Computed values

## Na3PS3 in R3m
DFT-r2SCAN results
calculated bandgap: 2.74 eV

## Cs2Se4Sn2Sr in C2/m
SCAN results
calculated bandgap: 0.94 eV

## AgInLiZn in F-43m, on the lattice of PdAgZnIn
HSE12 results
calculated bandgap: 0.00 eV

## SO3 in P21/c, +4.5% shear strain between [001] and [010]
HSE06+D3(BJ) results
calculated bandgap: 7.78 eV

## AgKNbO4Rb in I-4
r²SCAN+D3(BJ)-ATM results
calculated bandgap: 2.67 eV

## alpha-OsP4
GLLB-SC results
calculated bandgap: 1.20 eV
measured: band gap = 0.4 eV (r, CdP4 type, powder, 300 to 500 K, thermal gap, twice the resistivity activation energy, resistivity vs temperature)

## SrNi3 in R-3m
DFT-HSE06 results
calculated bandgap: 0.00 eV

## cubic CdSe in F-43m
MN15 results
calculated bandgap: 2.47 eV
measured: band gap = 1.7 eV (zincblende, 300 K)

## HfS4Zr in P2/m, -3% uniaxial strain along [010], other dimensions held
r²SCAN+D3(BJ) results
calculated bandgap: 0.97 eV

## PbSe6Sn5 in C2/m
SG4 results
calculated bandgap: 0.00 eV

## Cd2S3SeZn2 in R3m
vdW-DF3-opt2 results
calculated bandgap: 0.95 eV

## Cu8NiPt in P4/m, +1.6% biaxial strain in the (001) plane
DFT-r2SCAN results
calculated bandgap: 0.00 eV

## CaSn2Te3 in P-3m1
DFT-HSE06 results
calculated bandgap: 0.96 eV

## NNaSr in I4mm
DFT-HSE06 results
calculated bandgap: 1.01 eV

## 1T-S2Ta, +3.6% uniaxial strain along [11-20], other dimensions held
HSE06+D3(BJ) results
calculated bandgap: 0.00 eV

## Sr2CdB2O6 in C2/m
SCAN results
calculated bandgap: 3.77 eV

## B4ScY in Pmma, 2 + 2 superlattice
DFT-HSE06 results
calculated bandgap: 0.00 eV

## BSbSi2 in I-42d
DFT-HSE06 results
remark: doubtful
calculated bandgap: 0.24 eV

## FeOPdTe in P4/nmm, -1.5% uniaxial strain along [110]
DFT-HSE06 results
remark: doubtful: it relaxed to a cell whose proportions differ from the given one's by over 8%
calculated bandgap: 0.00 eV

## Al3Os4Si in P4/mmm, on the lattice of Fe4Al3Si
DFT-PBEsol results
calculated bandgap: 0.00 eV

## BaMgB2O5 in C2, +1% biaxial strain in the (100) plane
DFT-HSE06 results
calculated bandgap: 6.05 eV

## Y2ZnAl in Imm2
DFT-HSE06 results
calculated bandgap: 0.00 eV

## Sr2Sb2O7 in Imma, -1.6% biaxial strain in the (001) plane
DFT-HSE06 results
calculated bandgap: 3.47 eV
measured: unstrained Sr2Sb2O7 (Imma): band gap = 3.86 eV

## monoclinic C2Sr
DFT (LDA) results
calculated bandgap: 1.90 eV